Relaxed structures from a DFT study of the etch step (*NH)(*O)SiF2 + HF(g) + H2O(g) → (*O)SiF3···*NH2 + H2O(g) (HF adding across the Si-N back bond, with H2O as the proton's relay; once the site has reacted with 1 HF) on amorphous Si2N2O with 1.7 NH2, 3.4 OH and 3.4 NH per nm²

They can include metastable forms, forms that only their symmetry keeps from distorting, and reference structures, such as a clean host or a free molecule. Many lattices were held, and may come from another functional. Learned potentials proposed many of the starting structures, and made any amorphous part.

A slab (3 F, 27 H, 38 N, 18 O and 35 Si atoms), relaxed in r2SCAN+rVV10 with the first 43 atoms held:
121
Lattice="10.922 0 0 0.0679 10.7905 0 0 0 25" pbc="T T F"
H 0.708 9.594 6
H 10.115 7.177 6.79
N 0.896 10.101 6.853
H 7.609 5.787 6.981
H 4.85 7.588 7.139
H 3.106 3.447 7.18
H 0.412 4.178 7.151
H 6.426 8.573 7.28
H 3.903 5.499 7.486
H 7.761 3.693 7.649
O 9.733 1.228 7.785
H 4.053 0.94 7.923
N 7.094 8.241 7.956
Si 10.594 10.637 7.956
N 2.712 3.195 8.079
Si 4.576 6.609 8.206
Si 7.427 6.565 8.23
Si 10.137 7.73 8.165
N 9.49 9.339 8.226
N 7.232 0.273 8.261
Si 1.631 9.395 8.302
H 3.095 9.39 8.338
N 7.762 3.069 8.437
Si 1.142 3.917 8.402
H 6.286 0.528 8.525
Si 8.35 1.501 8.583
N 0.922 7.84 8.628
Si 3.59 1.934 8.909
Si 7.85 9.495 8.861
N 6.018 6.035 9.082
N 8.939 6.819 9.06
N 0.775 10.541 9.269
N 3.588 7.161 9.469
O 0.424 2.97 9.571
N 1.164 5.246 9.554
Si 1.85 6.815 9.665
O 4.874 2.335 9.835
O 2.588 1.441 10.069
Si 8.107 3.356 10.133
N 8.503 1.684 10.305
N 9.365 4.446 10.44
Si 9.002 6.091 10.548
Si 0.161 4.258 10.594
Si 1.466 0.427 10.611
N 7.661 9.66 10.608
Si 6.16 5.461 10.721
N 6.691 3.831 10.947
Si 3.834 7.162 11.189
Si 7.777 0.538 11.258
Si 5.578 2.564 11.282
O 10.33 6.597 11.314
O 2.441 10.001 11.264
N 7.511 6.323 11.363
N 2.099 7.229 11.35
O 4.788 5.871 11.488
N 0.457 1.02 11.901
N 6.272 1.109 11.946
Si 1.8 8.749 12.07
N 0.136 9.079 12.131
O 4.4 8.348 12.151
O 4.6 3.358 12.279
Si 7.96 9.218 12.316
N 0.384 4.01 12.353
N 8.814 10.725 12.533
Si 10.403 7.614 12.593
Si 10.477 10.606 12.717
Si 0.849 2.405 12.871
Si 7.934 6.438 13.015
N 8.803 7.913 12.979
N 2.462 2.293 13.343
Si 5.903 0.198 13.428
N 6.615 9.35 13.386
Si 3.746 3.363 13.62
Si 3.983 8.997 13.648
Si 10.592 5.032 13.679
N 8.868 5.167 13.735
N 0.325 6.659 13.741
N 2.327 8.598 13.711
N 4.275 10.707 13.683
O 3.398 4.873 14.142
N 6.775 6.492 14.238
O 0.025 2.163 14.262
O 10.73 10.488 14.343
Si 3.242 1.142 14.416
O 6.6 0.997 14.672
O 6.704 3.712 14.685
Si 6.442 8.14 14.687
Si 1.401 7.584 14.753
N 4.385 2.393 14.88
Si 7.557 5.065 14.96
N 4.788 8.332 14.986
Si 0.325 0.915 15.279
N 10.919 4.445 15.35
Si 6.033 2.379 15.362
H 10.932 9.166 15.383
N 2.019 0.65 15.492
H 0.856 3.932 15.524
H 4.274 7.768 15.646
H 10.112 3.791 15.688
Si 3.295 5.28 15.702
N 2.333 6.646 15.85
O 0.532 8.468 15.828
H 10.887 5.26 16.025
O 7.411 8.447 15.97
H 7.494 9.372 16.227
H 2.308 10.764 16.214
F 8.984 3.028 16.253
F 4.724 5.503 16.341
H 9.785 1.803 16.612
F 2.652 4.115 16.57
N 7.894 5.429 16.594
O 10.48 1.068 16.666
H 1.993 6.801 16.796
H 10.553 7.265 16.896
N 6.234 2.415 17.039
H 7.326 6.177 16.976
H 9.503 6.129 17.089
H 7.907 4.616 17.199
O 10.452 6.36 17.239
H 7.179 2.331 17.39
H 5.551 1.999 17.652

A slab (3 F, 27 H, 38 N, 18 O and 35 Si atoms), relaxed in r2SCAN+rVV10 with the first 43 atoms held:
121
Lattice="10.922 0 0 0.0679 10.7905 0 0 0 25" pbc="T T F"
H 0.708 9.594 6
H 10.115 7.177 6.79
N 0.896 10.101 6.853
H 7.609 5.787 6.981
H 4.85 7.588 7.139
H 3.106 3.447 7.18
H 0.412 4.178 7.151
H 6.426 8.573 7.28
H 3.903 5.499 7.486
H 7.761 3.693 7.649
O 9.733 1.228 7.785
H 4.053 0.94 7.923
N 7.094 8.241 7.956
Si 10.594 10.637 7.956
N 2.712 3.195 8.079
Si 4.576 6.609 8.206
Si 7.427 6.565 8.23
Si 10.137 7.73 8.165
N 9.49 9.339 8.226
N 7.232 0.273 8.261
Si 1.631 9.395 8.302
H 3.095 9.39 8.338
N 7.762 3.069 8.437
Si 1.142 3.917 8.402
H 6.286 0.528 8.525
Si 8.35 1.501 8.583
N 0.922 7.84 8.628
Si 3.59 1.934 8.909
Si 7.85 9.495 8.861
N 6.018 6.035 9.082
N 8.939 6.819 9.06
N 0.775 10.541 9.269
N 3.588 7.161 9.469
O 0.424 2.97 9.571
N 1.164 5.246 9.554
Si 1.85 6.815 9.665
O 4.874 2.335 9.835
O 2.588 1.441 10.069
Si 8.107 3.356 10.133
N 8.503 1.684 10.305
N 9.365 4.446 10.44
Si 9.002 6.091 10.548
Si 0.161 4.258 10.594
Si 1.465 0.428 10.614
N 7.662 9.663 10.609
Si 6.158 5.463 10.718
N 6.688 3.829 10.953
Si 3.833 7.163 11.191
Si 7.784 0.536 11.256
Si 5.576 2.562 11.279
O 10.335 6.604 11.29
O 2.449 10.008 11.273
N 7.506 6.329 11.352
N 2.104 7.235 11.35
O 4.786 5.867 11.49
N 0.463 1.022 11.911
N 6.274 1.107 11.95
Si 1.8 8.753 12.074
N 0.135 9.083 12.086
O 4.396 8.342 12.169
O 4.595 3.334 12.296
Si 7.968 9.218 12.314
N 0.382 4.012 12.352
N 8.815 10.73 12.537
Si 10.416 7.617 12.569
Si 10.483 10.594 12.704
Si 0.815 2.416 12.896
Si 7.942 6.444 12.996
N 8.813 7.916 12.964
Si 5.899 0.168 13.404
N 2.436 2.301 13.392
N 6.621 9.342 13.387
Si 3.718 3.373 13.621
Si 10.617 5.05 13.746
N 8.876 5.179 13.708
N 0.343 6.689 13.711
N 2.311 8.613 13.728
Si 3.969 8.989 13.663
N 4.277 10.709 13.695
O 3.403 4.879 14.148
N 6.772 6.495 14.217
O 10.904 2.092 14.277
O 10.734 10.406 14.326
Si 3.23 1.136 14.423
O 6.614 0.978 14.662
Si 6.451 8.137 14.702
O 6.777 3.724 14.751
Si 1.378 7.581 14.774
N 4.396 2.405 14.891
Si 7.604 5.132 14.955
N 4.796 8.346 15
Si 6.051 2.377 15.238
Si 0.314 0.831 15.253
N 0.055 4.524 15.325
N 2.016 0.617 15.5
H 0.945 4.097 15.539
H 10.764 8.959 15.543
H 10.27 3.911 15.724
Si 3.316 5.305 15.704
H 4.28 7.784 15.662
N 2.383 6.682 15.854
O 0.531 8.393 15.919
O 7.433 8.381 15.97
H 2.287 10.624 16.113
F 4.77 5.485 16.312
H 7.568 9.262 16.377
O 10.429 0.893 16.647
F 2.721 4.144 16.614
N 7.925 5.387 16.587
H 9.881 1.738 16.815
H 8.149 6.348 16.819
H 1.992 6.8 16.786
N 6.523 2.286 16.972
H 7.632 2.538 17.013
F 8.944 2.826 16.981
H 8.888 0.09 17.089
H 8.52 4.719 17.064
H 6.467 1.344 17.364
O 8.094 10.556 17.44
H 6.032 2.949 17.567
H 8.334 10.083 18.243

A slab (2 F, 24 H, 38 N, 17 O and 35 Si atoms), relaxed in r2SCAN+rVV10 with the first 43 atoms held:
116
Lattice="10.922 0 0 0.0679 10.7905 0 0 0 25" pbc="T T F"
H 0.708 9.594 6
H 10.115 7.177 6.79
N 0.896 10.101 6.853
H 7.609 5.787 6.981
H 4.85 7.588 7.139
H 3.106 3.447 7.18
H 0.412 4.178 7.151
H 6.426 8.573 7.28
H 3.903 5.499 7.486
H 7.761 3.693 7.649
O 9.733 1.228 7.785
H 4.053 0.94 7.923
N 7.094 8.241 7.956
Si 10.594 10.637 7.956
N 2.712 3.195 8.079
Si 4.576 6.609 8.206
Si 7.427 6.565 8.23
Si 10.137 7.73 8.165
N 9.49 9.339 8.226
N 7.232 0.273 8.261
Si 1.631 9.395 8.302
H 3.095 9.39 8.338
N 7.762 3.069 8.437
Si 1.142 3.917 8.402
H 6.286 0.528 8.525
Si 8.35 1.501 8.583
N 0.922 7.84 8.628
Si 3.59 1.934 8.909
Si 7.85 9.495 8.861
N 6.018 6.035 9.082
N 8.939 6.819 9.06
N 0.775 10.541 9.269
N 3.588 7.161 9.469
O 0.424 2.97 9.571
N 1.164 5.246 9.554
Si 1.85 6.815 9.665
O 4.874 2.335 9.835
O 2.588 1.441 10.069
Si 8.107 3.356 10.133
N 8.503 1.684 10.305
N 9.365 4.446 10.44
Si 9.002 6.091 10.548
Si 0.161 4.258 10.594
Si 1.465 0.429 10.612
N 7.657 9.667 10.609
Si 6.159 5.463 10.72
N 6.69 3.831 10.952
Si 3.833 7.164 11.189
Si 7.775 0.543 11.263
Si 5.571 2.569 11.285
O 10.333 6.606 11.3
O 2.447 10.01 11.271
N 7.508 6.33 11.358
N 2.101 7.237 11.35
O 4.79 5.875 11.491
N 0.454 1.023 11.906
N 6.276 1.121 11.975
Si 1.803 8.756 12.075
N 0.138 9.087 12.11
O 4.399 8.347 12.155
O 4.578 3.368 12.264
N 0.399 4.008 12.338
Si 7.962 9.215 12.31
N 8.809 10.728 12.538
Si 10.413 7.619 12.581
Si 10.475 10.601 12.704
Si 0.843 2.415 12.875
Si 7.96 6.431 13.001
N 8.81 7.916 12.969
N 2.456 2.273 13.349
Si 5.907 0.179 13.438
N 6.622 9.338 13.388
Si 3.723 3.367 13.607
Si 10.656 5.036 13.71
N 8.905 5.158 13.684
N 0.335 6.693 13.732
N 2.322 8.616 13.724
Si 3.984 8.981 13.657
N 4.286 10.691 13.704
O 3.368 4.856 14.148
O 10.92 2.135 14.267
N 6.824 6.477 14.259
O 10.713 10.456 14.34
Si 3.254 1.14 14.409
O 6.602 0.942 14.726
Si 6.457 8.121 14.687
N 4.416 2.393 14.842
O 6.813 3.674 14.77
Si 1.4 7.587 14.769
Si 7.641 5.067 14.941
N 4.802 8.305 14.985
Si 0.352 0.871 15.238
N 0.317 4.526 15.23
Si 6.052 2.355 15.354
N 2.033 0.64 15.497
H 10.828 9.024 15.523
H 0.095 3.625 15.614
H 4.294 7.664 15.579
Si 3.239 5.234 15.715
H 0.231 5.246 15.935
N 2.383 6.674 15.852
O 0.548 8.407 15.906
O 7.438 8.468 15.958
H 2.303 10.662 16.129
H 7.499 9.407 16.161
F 4.708 5.445 16.301
N 8.032 5.28 16.568
O 10.536 1.006 16.675
H 9.574 1.055 16.664
F 2.692 4.102 16.675
H 2.186 6.967 16.804
H 8.352 6.185 16.884
N 6.401 2.308 17.025
H 8.376 4.521 17.135
H 6.243 3.173 17.528
H 6.03 1.538 17.565

A slab (2 F, 24 H, 38 N, 17 O and 35 Si atoms), relaxed in r2SCAN+rVV10 with the first 43 atoms held:
116
Lattice="10.922 0 0 0.0679 10.7905 0 0 0 25" pbc="T T F"
H 0.708 9.594 6
H 10.115 7.177 6.79
N 0.896 10.101 6.853
H 7.609 5.787 6.981
H 4.85 7.588 7.139
H 3.106 3.447 7.18
H 0.412 4.178 7.151
H 6.426 8.573 7.28
H 3.903 5.499 7.486
H 7.761 3.693 7.649
O 9.733 1.228 7.785
H 4.053 0.94 7.923
N 7.094 8.241 7.956
Si 10.594 10.637 7.956
N 2.712 3.195 8.079
Si 4.576 6.609 8.206
Si 7.427 6.565 8.23
Si 10.137 7.73 8.165
N 9.49 9.339 8.226
N 7.232 0.273 8.261
Si 1.631 9.395 8.302
H 3.095 9.39 8.338
N 7.762 3.069 8.437
Si 1.142 3.917 8.402
H 6.286 0.528 8.525
Si 8.35 1.501 8.583
N 0.922 7.84 8.628
Si 3.59 1.934 8.909
Si 7.85 9.495 8.861
N 6.018 6.035 9.082
N 8.939 6.819 9.06
N 0.775 10.541 9.269
N 3.588 7.161 9.469
O 0.424 2.97 9.571
N 1.164 5.246 9.554
Si 1.85 6.815 9.665
O 4.874 2.335 9.835
O 2.588 1.441 10.069
Si 8.107 3.356 10.133
N 8.503 1.684 10.305
N 9.365 4.446 10.44
Si 9.002 6.091 10.548
Si 0.161 4.258 10.594
Si 1.465 0.429 10.612
N 7.657 9.668 10.61
Si 6.159 5.464 10.72
N 6.689 3.831 10.952
Si 3.833 7.164 11.189
Si 7.775 0.543 11.263
Si 5.571 2.569 11.285
O 10.333 6.606 11.3
O 2.447 10.01 11.271
N 7.508 6.331 11.358
N 2.101 7.236 11.35
O 4.79 5.875 11.491
N 0.454 1.023 11.904
N 6.276 1.121 11.976
Si 1.804 8.756 12.074
N 0.138 9.087 12.107
O 4.398 8.348 12.154
O 4.579 3.367 12.266
N 0.399 4.008 12.338
Si 7.962 9.216 12.311
N 8.809 10.728 12.539
Si 10.413 7.621 12.58
Si 10.475 10.6 12.702
Si 0.842 2.414 12.874
Si 7.96 6.432 13.001
N 8.81 7.917 12.968
N 2.456 2.27 13.349
Si 5.907 0.179 13.439
N 6.622 9.339 13.388
Si 3.722 3.365 13.608
Si 10.657 5.037 13.709
N 8.905 5.158 13.683
N 0.334 6.695 13.732
N 2.322 8.616 13.723
Si 3.984 8.98 13.657
N 4.286 10.691 13.705
O 3.366 4.854 14.148
O 10.92 2.132 14.267
N 6.826 6.477 14.26
O 10.716 10.453 14.337
Si 3.254 1.138 14.41
O 6.599 0.943 14.729
Si 6.457 8.121 14.688
N 4.413 2.392 14.844
O 6.804 3.677 14.76
Si 1.4 7.587 14.769
Si 7.641 5.064 14.937
N 4.802 8.303 14.985
Si 0.353 0.868 15.237
N 0.324 4.526 15.226
Si 6.049 2.357 15.352
N 2.033 0.637 15.498
H 10.835 9.028 15.521
H 0.109 3.621 15.604
H 4.293 7.657 15.572
Si 3.234 5.23 15.715
N 2.385 6.673 15.85
H 0.226 5.239 15.937
O 0.551 8.409 15.907
O 7.438 8.471 15.957
H 2.303 10.659 16.13
H 7.497 9.411 16.157
F 4.704 5.437 16.304
N 8.04 5.263 16.562
O 10.534 1 16.673
H 9.574 1.081 16.656
F 2.685 4.099 16.676
H 2.201 6.978 16.801
H 8.391 6.153 16.887
N 6.405 2.319 17.022
H 8.315 4.488 17.145
H 6.2 3.174 17.526
H 6.067 1.531 17.559
